compound	symmetry	functional	remark	result
Cmcm TiSi2(010) on F-43m NiMnSb(111)	-	r2SCAN+rVV10	-	work of separation 3.33 J/m²; shortest distance across 2.32 Å; contact potential -0.148 eV
orthorhombic Nb₂C(100)/cubic TiN(100) interface, fit 2	-	r2SCAN+rVV10	-	work of separation 2.83 J/m²; shortest distance across 2.07 Å; contact potential 0.762 eV
In(101) in contact with rutile-type SiO₂(110)	-	r2SCAN+rVV10	-	spacing 2.40 Å
P-3m1 MgBr2(0001) on Pmc21 ScAlN2(010) [wurtzite (10-10)]	-	r2SCAN+rVV10 with HSE06 band edges	-	valence offset (film less substrate) -3.91 eV; conduction offset (film less substrate) -2.66 eV
Pt(110) contact to WS₂ monolayer	-	r2SCAN+rVV10	-	unrelaxed work of separation 1.65 J/m²; spacing 2.19 Å; work function of the contact 5.41 eV; change of vacuum level on adding the sheet -0.625 eV
D019 Ti₃Al(0001)/cubic Si(111) interface	-	r2SCAN+rVV10	this method failed a lab check: work of separation	work of separation 3.55 J/m²
tetragonal TiAl₃(112)/trigonal GaPO₄(10-10) interface	-	r2SCAN+rVV10	this method failed a lab check: work of separation	work of separation 1.16 J/m²
4H-SiC with a Hf₀.₅Ta₀.₅O₁.₉₃N₀.₂₁ overlayer	-	r2SCAN with hybrid band edges	a learned potential made the glass; this method failed a lab check: barrier for electrons	electron barrier 0.404 eV
hexagonal YSi₂(10-10)/chalcopyrite CuInTe₂(001) interface	-	r2SCAN+rVV10	-	shortest distance across 2.29 Å; interface dipole -0.824 eV
3C-Ag(110)/tetragonal MgSiAs₂(101) interface	-	r2SCAN+rVV10	-	shortest distance across 2.61 Å; interface dipole -0.0759 eV
ZnO–Zn₀.₆₈₇₅Mg₀.₃₁₂₅O heterointerface grown on ZnO(0001)	-	HSE06 + spin-orbit coupling	-	electron barrier from the first layer into the second 0.395 eV; computed first layer's gap 2.47 eV; computed second layer's gap 3.15 eV
P63/mmc GaS(0001) on Pnnm CaBr2(100)	-	r2SCAN+rVV10 with HSE06 band edges	-	valence offset (film less substrate) 2.37 eV; conduction offset (film less substrate) -1.24 eV
Au3In	Pmmn	r²SCAN	-	formation energy -0.1 eV/atom
Al(111) contact to ZrS₃ monolayer	-	r2SCAN+rVV10	-	unrelaxed work of separation 0.397 J/m²; spacing 3.27 Å; work function of the contact 4.11 eV; change of vacuum level on adding the sheet 0.619 eV
orthorhombic P₂O₅(100)/cubic KCl(110) interface	-	r2SCAN+rVV10	-	work of separation 0.128 J/m²; shortest distance across 2.66 Å; interface dipole 0.177 eV
D03-ordered Fe₃Al(111) on an InSe(0001) (P6₃/mmc) substrate	-	r2SCAN+rVV10 with HSE06 band edges	this method failed a lab check: a barrier's change between two metals on one substrate	electron barrier 0.829 eV; hole barrier 0.293 eV
hexagonal NbSe₂(0001) on a monoclinic MnPS₃(001) substrate	-	r2SCAN+rVV10 with HSE06 band edges	this method failed a lab check: a barrier's change between two metals on one substrate	electron barrier 1.71 eV; hole barrier 1.28 eV
orthorhombic Si₂N₂O(100) on ilmenite-type CaSnO₃(0001)	-	r2SCAN+rVV10 with HSE06 band edges	-	valence offset (film less substrate) -2.72 eV; conduction offset (film less substrate) -0.873 eV
Cd(10-10) contact to MoSi₂N₄ monolayer	-	r2SCAN+rVV10	-	change of vacuum level on adding the sheet -0.351 eV
orthorhombic Er₂Ni₂Al	Immm	r²SCAN	-	volume 18 Å³/atom
orthorhombic MoO₃(100)/orthorhombic SrH₂(100) interface	-	r2SCAN+rVV10	-	work of separation 1.60 J/m²; shortest distance across 2.46 Å; interface dipole 3.50 eV
trigonal SrZn₂As₂(10-11) on SnSe(010) (Cmcm)	-	r2SCAN+rVV10 with HSE06 band edges	-	valence offset (film less substrate) 0.227 eV; conduction offset (film less substrate) 0.825 eV
monoclinic Cu₂GeS₃(010) on cubic Y₂Ti₂O₇(110)	-	r2SCAN+rVV10 with HSE06 band edges	-	valence offset (film less substrate) 2.27 eV; conduction offset (film less substrate) -1.00 eV
stack of two CaCl₂O₄ monolayers	-	r2SCAN+rVV10	-	work of separation 0.332 J/m²; shear stiffness 38.9 GPa/nm; gap between the layers' outermost nuclei 1.85 Å
monolayer WS2 on CuZn(110)	-	r2SCAN+rVV10 with HSE06 band edges	this method failed a lab check: a barrier's change between two contacts, against spectra	electron barrier 0.533 eV; hole barrier 1.53 eV
tetragonal Cu₂CdSiTe₄(001) on B1 LiF(100)	-	r2SCAN+rVV10 with HSE06 band edges	-	valence offset (film less substrate) 4.98 eV; conduction offset (film less substrate) -5.73 eV
orthorhombic Ru₄Si₃(001) on a cubic GeTe(100) substrate	-	r2SCAN+rVV10 with HSE06 band edges	this method failed a lab check: a barrier's change between two metals on one substrate	electron barrier 0.437 eV; hole barrier -0.155 eV
P-4m2 AlInP2(100) [zincblende (110)] on Pnma SrV2O6(001)	-	r2SCAN+rVV10 with HSE06 band edges	-	valence offset (film less substrate) 2.82 eV; conduction offset (film less substrate) 0.800 eV
orthorhombic MgB₇(001) on hexagonal WSe₂(0001)	-	r2SCAN+rVV10 with HSE06 band edges	-	valence offset (film less substrate) -0.0825 eV; conduction offset (film less substrate) 0.655 eV
face-centered cubic Al(110)/cubic Sc₂O₃(110) interface	-	r2SCAN+rVV10	this method failed a lab check: work of separation	work of separation 1.29 J/m²
monoclinic Cu₂SiSe₃(010)/tetragonal AlGaAs₂(112) [zincblende (110)] interface	-	r2SCAN+rVV10	-	work of separation 1.49 J/m²; shortest distance across 2.34 Å; interface dipole 0.388 eV
orthorhombic BiVO₄(010)/rhombohedral Sb₂Te₂Se(0001) interface	-	r2SCAN+rVV10	-	work of separation 0.322 J/m²; shortest distance across 3.16 Å; interface dipole 0.338 eV